orthorhombic ordered ZnTe0.2Se0.8 [Immm] by r2SCAN+D3(BJ) -> formation energy per atom -0.47 eV/atom
trigonal NaGeO6I [P312] by MS0 -> formation energy per atom -1.23 eV/atom
zinc-blende BeS [F-43m], +2% uniaxial strain along [110], other dimensions held by r2SCAN -> strain energy 3.353 meV per atom, axial stress under uniaxial loading (tensile positive) 3.778 GPa
trigonal ordered HfS1.5Te0.5 [P3m1] by MGGAC -> electronic density of states near the Fermi level (within about 0.2 eV) 0.155 states/eV per atom
orthorhombic Mg2MoO5 [Cmcm] by LDA (remark: doubtful: it includes the strain energy of another functional's geometry) -> formation energy per atom -2.65 eV/atom
delafossite AgGaO2 [R-3m], +4.5% shear deformation between [1-100] and [11-20] by r2SCAN -> strain energy 6.338 meV per atom, shear stress τ 3.755 GPa
monoclinic Bi2Se2IBr [Pm], uniaxially strained by +2.4% along [001] by rVV10 -> lowest optical phonon frequency at Γ (imaginary shown as negative) 37.11 cm^-1
Sc3In2YN6 [P-3m1] by TASK -> direction-averaged hole mass mh (harmonic mean) 0.441 m₀